gaseous MoF5(NH2)⁺, doublet, cation of: amidopentafluoromolybdenum by ωB97X-D3(BJ) -> Mo Hirshfeld charge 1.23 e, lowest Hirshfeld partial charge on any F atom -0.12 e, most positive F net atomic charge by Hirshfeld partitioning -0.08 e, sum of Hirshfeld atomic charges in the amido ligand 0.35 e, Hirshfeld atomic spin population of molybdenum 0.01, min. Hirshfeld spin on one F atom -0.01
two-atom system of uncharged Sc and Au in free space, for the lowest state found, signed by the polarity of the gold end by scalar-relativistic r²SCAN -> dipole moment at R = 1.3 Å -5.59 D, dipole moment at R = 1.4 Å -1.81 D, dipole moment at R = 1.5 Å -2.21 D, dipole moment at R = 1.6 Å -2.59 D, dipole moment at R = 1.8 Å -0.14 D, dipole moment at R = 2 Å -0.70 D
bixbyite indium oxide [Ia-3], pair made of interstitial hydrogen and a carbon dopant on an oxygen site, charge -1, C1 symmetry, local vibrational mode: the 3rd highest of 4, an asymmetric In-C-In stretch by PBEsol at r²SCAN's lattice (remark: its lab check passed, but had no case like this) -> harmonic wavenumber ν̃ 670 cm⁻¹
H$_{2}$O adsorbed on the clean α-Al$_{2}$O$_{3}$(1-102) surface, associative (non-dissociative) adsorption at 0.82 nm⁻² by rev-vdW-DF2//r²SCAN+rVV10 -> energy of adsorption, negative when adsorption is favorable -1.49 eV
AlN(0001) with every outermost Al atom capped, 75% by NH$_{2}$ and 25% by NH$_{3}$, reaction N-H* + Hf(NO3)4 → N-Hf(NO3)3* + HNO3, 1.00 nm² of surface per supercell by HSE06-D3(BJ)//r²SCAN+rVV10 (remark: r2SCAN+rVV10 missed its lab check on barriers; a higher saddle may lie on the way; the adsorbed molecule has a nearly broken bond; the polar slab has an unscreened field) -> E$_{TS}$ − E$_{IS}$, with the adsorbed state as initial state (IS) 2.10 eV
gaseous GaH2(NEtMe)⁻, doublet, anion of: (ethylmethylamido)dihydridogallium by ωB97X-D3(BJ) (remark: the ion is at best metastable) -> energy of zero-point vibrations 3.305 eV
O vacancy in low-density a-InGaZnO$_{4}$ (density 5.24 g/cm³), mean across samples by DD-PBE0 + transition-state theory with r²SCAN prefactors (remark: a learned potential made the glass; not checked against measurements) -> base-10 logarithm of the defect diffusivity in cm²/s at 100 °C in the +2 charge state -24.2, base-10 logarithm of the defect diffusivity in cm²/s at 200 °C in the +2 charge state -19.2, base-10 logarithm of the defect diffusivity in cm²/s at 300 °C in the +2 charge state -16.0, base-10 logarithm of the defect diffusivity in cm²/s at 400 °C in the +2 charge state -13.8
TiSi (titanium monosilicide) [Pnma] by r²SCAN+rVV10 on rescaled r²SCAN geometries -> ΔE$_{f}$ -0.8 eV per atom [observed: TiSi (orthorhombic, Pnma): formation enthalpy = -39.2 kcal/mol]
bare TiN(100), reaction C6H9* + H2 → hexyne + H* at a full inhibitor layer of 3-hexyne (bound by hexyne → C6H9* + ½ H2; 2.8 per nm²), 1.78 nm² cell by r²SCAN+rVV10 -> H–C separation at the saddle point for the bond that forms 1.35 angstrom, transition-state distance of the cleaved H-H bond 1.01 angstrom, C-Ti interatomic distance at the TS geometry (min. of 3 bonds broken in the reaction) 2.42 angstrom, longest carbon–titanium distance in the transition state among the 3 such bonds broken in the reaction 3.82 angstrom, lower bound on ν$_{imag}$ of the transition state 743 cm⁻¹, zero-point energy of the transition state less that of the separated reactants 0.08 eV
gas-phase reaction WF4 → WF3 + F by PBE0-D3(BJ) -> W-F bond length to the leaving ligand in the reactant 1.821 angstrom, cumulative Wiberg-Mayer bond order of the leaving ligand to the remaining fragment 0.88, compliance-based force constant of the bond that breaks 532 N/m, q$_{Bader}$(leaving ligand) in the reactant -0.62 e, electronic dissociation energy to frozen fragments 608 kJ/mol
monoclinic ZrO2 [P21/c], Co on Zr's site, in its lowest form at each charge by HSE06 (remark: the supercell may bias an open shell's anisotropy; not checked against measurements) -> hydrostatic strain-induced shift in formation energy for charge state q = -2 at ΔV/V = -1.5%, with E$_{F}$ at the valence band maximum 37 meV, hydrostatic strain-induced shift in formation energy for charge state q = -2 at ΔV/V = +1.5%, with E$_{F}$ at the valence band maximum -8 meV, change in defect formation energy at -2% biaxial strain in the (001) plane for charge state -2, with the Fermi level at the VBM 194 meV, change in defect formation energy at +2% biaxial strain in the (001) plane for charge state -2, with the Fermi level at the VBM -143 meV, change in defect formation energy at -1% strain under uniaxial stress along [100], charge state -2, Fermi level at the VBM 80 meV, change in defect formation energy at +1% strain under uniaxial stress along [100], charge state -2, Fermi level at the VBM -78 meV
dissociation of adsorbed H$_{2}$ into 2 adsorbed H atoms on Ir(111) at an O precoverage of 9.7 nm⁻², slab area 1.03 × 10⁻¹⁴ cm² per cell by r²SCAN+rVV10//rev-vdW-DF2 (remark: the same calculation in rev-vdW-DF2 missed its lab check on clean surfaces' barriers; the layer rearranges into a higher form than its reference, and a lower one may exist; the barrier may be too high, as the path starts above the reactants' lowest state; a stray imaginary mode, so a lower structure may lie near; the search may have missed a lower arrangement of the layer; DFT didn't follow the whole path) -> reverse activation energy relative to the separately adsorbed products 0.64 eV